When a W atom (in F4W; bonded to 4 F, and to Ta of the surface) of reacted WF6 (split into F4W (on Ta) and 2 × F (on Ta)) on bare Ta(110) (coverage 0.81 per nm²) is calculated with RPBE ΔSCF on r2SCAN+rVV10 geometries (remark: not checked against measurements; other products may be lower; less sure for a transition metal in a compound), the shift in W 4f7/2 core ionisation energy (binding energy plus adsorbate-free surface work function) relative to tungsten attached to 6 F in WF6 gas is -8.19 eV.